First-principles data

## tetragonal francium tin iodide Fr2SnI4 (space group I4/mmm)
HSE12s results
theoretical band gap: 1.33 eV

## rhombohedral zirconium titanium selenide Zr3TiSe8 (space group R-3m), freestanding sheet, 2 monolayers
HSE06+D3 results
theoretical band gap: 0.72 eV

## monoclinic scandium hafnium carbide ScHf5C6 (010) surface (space group C2/m), 9.8-Å-thick slab
r2SCAN meta-GGA results
theoretical band gap: 0.00 eV

## In2GaAl2As5 (space group C2), (100) surface, 13.9 Å film
HSE06 hybrid DFT results
theoretical band gap: 1.63 eV

## tetragonal Sr5Se4Te (100) surface (space group I4/m), 5.0-Å-thick slab
HSE12s+SOC results
theoretical band gap: 3.00 eV

## triclinic Pb2Bi2AsPO10 (space group P1)
DD-r2SCANH+SOC results
theoretical band gap: 5.18 eV

## rhombohedral SrLaAsS (11-20) surface (space group R3m), 4.3-Å-thick slab
HSE06 hybrid DFT results
theoretical band gap: 2.20 eV

## monoclinic CaLaGeSn (space group C2)
r2SCAN meta-GGA results
theoretical band gap: 0.00 eV

## monoclinic SnSi6C (010) surface (space group Cm), 7.3-Å-thick slab
DFT-LDA results
theoretical band gap: 0.00 eV

## rhombohedral indium gallium aluminum oxide InGa2AlO6 (11-20) surface (space group R-3), 10.3-Å-thick slab
HSE03 results
theoretical band gap: 3.57 eV

## orthorhombic SrHN (100) surface (space group Cmcm), 12.9-Å-thick slab
TM results
theoretical band gap: 0.80 eV

## intermetallic Au4Cu2Zn3, (001) slab, slab thickness of about 12 Å, indexed in the ordered cell, Au atoms nearest the surface replaced with Pd
HISS results
theoretical band gap: 0.00 eV

## Mg2ZrTi (space group P4mm), (110) surface, 6.3 Å film
HSE06 hybrid DFT results
theoretical band gap: 0.00 eV

## triclinic Cd2Zn3Hg3S6Se2 (space group P1)
HSE06 hybrid DFT results
theoretical band gap: 1.55 eV

## R-niobium pentoxide (010) surface, 7.6-Å-thick slab
HSE03 results
theoretical band gap: 3.86 eV
experiment: bulk Nb2O5 (phase not stated): band gap 3.4 eV (approximate)

## CaGaBSnO6 (space group R3)
evGW0@PBEsol results
theoretical band gap: 5.25 eV

## BAl3Sb2As2 (space group Cmm2)
HSE06 hybrid DFT results
theoretical band gap: 0.47 eV

## monoclinic intermetallic Mg2La3In4 (space group C2/m)
v2-sregTM results
theoretical band gap: 0.00 eV

## orthorhombic Sn2Si3C4Ge (010) surface (space group Imm2), 6.9-Å-thick slab
DFT (PBEsol) results
theoretical band gap: 0.00 eV

## NaBC (space group P63/mmc), (11-20) surface, 7.0 Å film
HISS results
theoretical band gap: 2.03 eV

## monoclinic InSb3S6 (space group P21/m), freestanding sheet, 1 monolayer
HISS+SOC results
theoretical band gap: 1.95 eV

## Ni3CuAl2 (space group P4/mmm), (110) surface, 8.2 Å film
vdW-DF-cx results
theoretical band gap: 0.00 eV

## orthorhombic intermetallic Ta2NbWRu2 (100) surface (space group Cmmm), 8.9-Å-thick slab
HSE06 hybrid DFT results
theoretical band gap: 0.00 eV

## monoclinic Sc4SeS3Te2 (space group Cm)
TM results
theoretical band gap: 0.32 eV

## rhombohedral CaCu3SiGe3O12 (space group R-3)
B3LYP results
theoretical band gap: 4.02 eV

## trigonal Sr2TeBr2 (space group P-3m1)
HSE12 results
theoretical band gap: 4.00 eV

## Ba2CrO3F (space group P4/nmm)
PBEsol+DMFT results
theoretical band gap: 2.44 eV

## FeRu3Ga4 (space group P4/mmm)
BEEF-vdW results
theoretical band gap: 0.00 eV

## intermetallic Ta3Nb4Rh, (110) slab, ~9 Å thick, outermost Nb replaced by Mo
r2SCAN meta-GGA results
theoretical band gap: 0.00 eV

## Li2IrSi3 (space group P63/mmc), (10-10) surface, 8.6 Å film
DFT (PBEsol) results
theoretical band gap: 0.00 eV
experiment: bulk Li2IrSi3 (phase not stated): band gap 0 eV (a metal, no gap)

## Co5Cu (space group P-6m2), (11-20) surface, 6.2 Å film
HISS results
theoretical band gap: 0.00 eV

## tetragonal intermetallic V2Sn (110) surface (space group I4/mmm), 4.6-Å-thick slab
HSE06 hybrid DFT results
theoretical band gap: 0.00 eV